Calculated properties

Q: What does HISS give for interstitial O near the interface of amorphous HfO2 on monolayer WSe2 (0.1 Å into the monolayer WSe2 from interface 1, bonded to 1 Hf + 1 Se at charge 0, bonded to 3 Hf at charge -2) (remark: one site in one model; a metastable level in HSE06; includes a wider rearrangement of the stack; not converged with the cell's size; the same calculation in HSE06 missed its lab check)?
A: The CTL (0/-1) referenced to the VBM of single-layer WSe2 is 0.84 eV.